Compound & Symmetry & Method & Remark & Formation energy per atom [eV per atom] \\
\hline
orthorhombic La2InGe & Amm2, No. 38 & HSE06 & doubtful: it includes the strain energy of another functional's geometry & -0.79 \\